amorphous SiO2 with 4.1 OH/nm², band of the bend of OH bonded to Si (mixed with the motion of the slab's own bonds; Si-O stretch of OH bonded to Si; the 2nd highest in wavenumber of 3 such; one mode per cell) at the reacting site before the step O-H* + Hf(NEtMe)4 → O-Hf(NEtMe)3* + HNEtMe, A_cell = 1.5 nm² | r²SCAN+rVV10 (remark: not checked against measurements; one small patch, and a learned potential made the glass; less sure, as it couples to atoms that were held) | infrared intensity per cell for polarization perpendicular to the surface: 62 km/mol
AlN (P63mc), ordered alloy with B on 1 of 8 Al sites, wurtzite structure, neutral Al7BN8 cell of symmetry P3m1, in tension along [0001], other stresses relaxed | r²SCAN (remark: the structure may change to another form before the highest stress) | volumetric strain at a tensile strain of 19.1%: 14.9 % | volumetric strain at a tensile strain of 20.3%: 16.2 % | volumetric strain at a tensile strain of 21.6%: 17.6 %